Simulation summary

Calculations on the reaction Si-O + HF → Si-F + H-O of one molecule with one Si-O bond in low-density amorphous form of SiO$_2$ (at a typical Si–O–Si linkage of 129°, breaking bond 1.62 Å, target Si bonded to 4 O, leaving O to 2 Si) with rev-vdW-DF2 on r²SCAN+rVV10 geometries (remark: barely checked against measurements; the glass is a bond-switching model; probably about 0.2 eV too low, to judge by coupled cluster on molecules) yield a transition state energy E$_{TS}$ (referenced to the free gas and pristine glass) of 0.98 eV and an energy barrier relative to the most stable pre-reaction complex at the bond of 1.39 eV.
With r²SCAN+rVV10, we obtain for the reaction Ru(EtCp)2 → C14H17Ru* + H* (by C-H scission; Ru(EtCp)2 = bis(ethylcyclopentadienyl)ruthenium) at a full inhibitor layer of diethyl disulfide (bound by Et2S2 → 2 C2H5S*; 2.5 per nm²), less one molecule per cell, on pristine Ru(0001) (1.57 nm² surface unit cell) (remark: not checked against measurements) an energy of the transition state with respect to the separated reactants of -0.72 eV, an activation barrier from the adsorbed state of 0.59 eV, a change in transition-state energy due to the inhibitor (inhibited − uninhibited, most favorable site on each) of 1.57 eV and an E(adsorbed products) − E(separated reactants) of -1.66 eV.
Calculations on the reaction O-[C3H9Si]* + MoO2Cl2 → O-MoOCl2(O[C3H9Si])* at a full inhibitor layer of (dimethylamino)trimethylsilane (bound by SiMe3(NMe2) + H* → SiC3H9* + C2H7N; 2.7 per nm²) on amorphous Al$_2$O$_3$ with 7.2 OH/nm² (1.11 nm² surface unit cell) with r²SCAN+rVV10 (remark: not checked against measurements; one patch of a glass that a learned potential made; the slab has a lower form) yield an energy of the transition state with respect to the separated reactants of 0.46 eV, an activation barrier from the adsorbed state of 1.10 eV and an E(adsorbed products) − E(separated reactants) of -1.30 eV.
Calculations on the reaction Hf(OiPr)4 → Hf(OiPr)3* + OiPr* (Hf(OiPr)4 = tetraisopropoxohafnium) at a full inhibitor layer of aniline (bound by aniline → C6H6N* + ½ H2; 2.0 per nm²), less one molecule per cell, on pristine W(110) (1.48 nm² surface unit cell) with rev-vdW-DF2//r²SCAN+rVV10 (remark: not checked against measurements; an unconfirmed saddle) yield an energy of the transition state with respect to the separated reactants of -2.13 eV, an activation barrier from the adsorbed state of 0.64 eV and a change in transition-state energy due to the inhibitor (inhibited − uninhibited, most favorable site on each) of 0.77 eV.